DFT results

At the DFT-HSE06 level, SnSi4C (Cm) shows a calculated VBM–CBM gap of 0.4 eV. According to DD-r2SCANH, HfCs2F6 (P-3m1, trigonal) has a calculated VBM–CBM gap of 12.8 eV. At the rSCAN level, GeSi3 (P-4m2, tetragonal) (under biaxial strain of +1.5% in the (001) plane) shows a calculated VBM–CBM gap of 0.5 eV. At the DFT-HSE06 level, Zn4MgSe2Te3 (I-4m2, tetragonal) shows a calculated VBM–CBM gap of 2.1 eV. At the DFT-HSE06 level, MgBa3O4 (Pm-3m, cubic) shows a calculated VBM–CBM gap of 1.7 eV. At the evGW@r2SCAN level, InScSe2 (P63/mmc, hexagonal) (under biaxial strain of -2% in the (0001) plane) shows a calculated VBM–CBM gap of 0.5 eV. At the MS2 level, FrBrCl (C2/m, monoclinic) (under 4 GPa) shows a calculated VBM–CBM gap of 2.6 eV. At the BEEF-vdW level, MgYZnGa (F-43m) shows a calculated VBM–CBM gap of 0.0 eV. At the DFT-HSE06 level, MoO3 (P63, hexagonal) (under biaxial strain of +1.2% in the (10-10) plane) shows a calculated VBM–CBM gap of 3.6 eV. When unstrained MoO3 (orthorhombic layer structure, Pbnm, Pnma) is measured, the band gap is 3.05 eV (298 K). At the DFT-HSE06 level, ZnZr2Al2 (I4/mmm, tetragonal) shows a calculated VBM–CBM gap of 0.0 eV. At the WC level, Fe3YLa2Si6 (C2/m, monoclinic) shows a calculated VBM–CBM gap of 0.0 eV. According to DFT-PBEsol, Al2GaBN4 (P3m1, trigonal) has a calculated VBM–CBM gap of 3.5 eV. At the DD-r2SCANH level, ZnFr2H4 (I4/mmm, tetragonal) shows a calculated VBM–CBM gap of 2.9 eV. At the HISS level, Fe2Pt5Ni (I4/mmm, tetragonal) (under biaxial strain of -3.6% in the (001) plane) shows a calculated VBM–CBM gap of 0.0 eV. According to DFT (LDA), RhMn3As (P-4m2, tetragonal) (remark: doubtful: it relaxed to a cell whose proportions differ from the given one's by over 8%) has a calculated VBM–CBM gap of 0.0 eV. According to DSH, orthorhombic WO3 (Pbcn, orthorhombic) (uniaxially strained by +1% along [100], zero transverse strain) has a calculated VBM–CBM gap of 3.6 eV. Measurements on unstrained WO3 (phase not stated) find a band gap of 2.7 eV (indirect, approximate). At the DFT-HSE06 level, CaMgAuAl (Cmc21) shows a calculated VBM–CBM gap of 0.0 eV. According to DFT-HSE06, CsBeBr3 (Cmc21) has a calculated VBM–CBM gap of 5.8 eV. At the DFT-HSE06 level, AgYSe2 (C2/m, monoclinic) (under biaxial strain of +1% in the (010) plane) shows a calculated VBM–CBM gap of 2.6 eV. At the DFT-HSE06 level, WYBaNaO6 (F-43m, cubic) shows a calculated VBM–CBM gap of 3.9 eV. According to DFT-r2SCAN, LuCd (R-3m) has a calculated VBM–CBM gap of 0.0 eV. According to HSE06+D3(BJ), Pt2Sn3S8Se2 (P3m1, trigonal) (uniaxial [11-20] strain of -0.5%) has a calculated VBM–CBM gap of 1.0 eV. At the DFT-HSE06 level, Ba5Sb4O15 (P-3m1, trigonal) shows a calculated VBM–CBM gap of 0.9 eV. According to HSE06+D3(BJ), CdNSe3 (R-3, rhombohedral) has a calculated VBM–CBM gap of 0.0 eV. According to vdW-DF3-opt2, NbHf2Te6 (P-31m, trigonal) has a calculated VBM–CBM gap of 0.0 eV. According to PBEsol+DMFT, L21 GaRu2V has a calculated VBM–CBM gap of 0.0 eV. At the DFT-HSE06 level, GeSi7 (Pmm2, orthorhombic) (uniaxial [001] strain of +1%) shows a calculated VBM–CBM gap of 1.1 eV. According to DFT-HSE06, Fr2KYI6 (Fm-3m) has a calculated VBM–CBM gap of 4.3 eV. At the mBEEF level, Al2Cd4AsPN8 (Pm, monoclinic) shows a calculated VBM–CBM gap of 1.3 eV. According to TASK, TlCuSSe (I212121, orthorhombic) has a calculated VBM–CBM gap of 0.0 eV. According to DFT-HSE06, Nb2AsP (Pc, monoclinic) (applied [100]–[010] shear of +3.6%) has a calculated VBM–CBM gap of 0.0 eV. According to DFT-HSE06, YLiOSe (R3m, rhombohedral) has a calculated VBM–CBM gap of 3.0 eV.